Simulation summary

formula  space group  case  functional  remark  result
orthorhombic lanthanum indium oxide  Pnma  H_i  r²SCAN  may include the filling of a band  binding energy (BE) of one additional H atom -2.08 eV
NiPt3Si4  P21/m  interstitial H  r²SCAN  -  binding energy (BE) of one additional H atom -1.23 eV; ΔV_rel(H_i) 4.1 Å3; ΔM_tot of the cell on adding one H atom 0.00 Bohr magnetons
TiNb2Si6  C222  H_i  r²SCAN  -  binding energy (BE) of one additional H atom -0.56 eV; ΔV_rel(H_i) 2.4 Å3; ΔM_tot of the cell on adding one H atom 0.00 Bohr magnetons
Ni24Ru3OsZn4  P4/mmm  H_i  r²SCAN  -  binding energy (BE) of one additional H atom -0.10 eV; ΔV_rel(H_i) 1.8 Å3; ΔM_tot of the cell on adding one H atom -0.85 Bohr magnetons; net magnetic moment reduction caused by one added H atom 0.85 Bohr magnetons
BaCo2Al9  P6/mmm  H_i  r²SCAN  -  binding energy (BE) of one additional H atom -0.01 eV; ΔV_rel(H_i) 2.2 Å3; ΔM_tot of the cell on adding one H atom 0.00 Bohr magnetons
Ni2RhCu  P4/mmm  interstitial H  r²SCAN  -  binding energy (BE) of one additional H atom -0.12 eV; ΔV_rel(H_i) 2.4 Å3; ΔM_tot of the cell on adding one H atom -0.45 Bohr magnetons; net magnetic moment reduction caused by one added H atom 0.45 Bohr magnetons
VReSi4  C2/m  H_i  r²SCAN  -  binding energy (BE) of one additional H atom -1.39 eV; ΔV_rel(H_i) 3.2 Å3; ΔM_tot of the cell on adding one H atom 0.00 Bohr magnetons
eta-AuSn4  Ccce  H_i  r²SCAN  -  binding energy (BE) of one additional H atom -0.60 eV; ΔV_rel(H_i) 8.6 Å3; ΔM_tot of the cell on adding one H atom 0.00 Bohr magnetons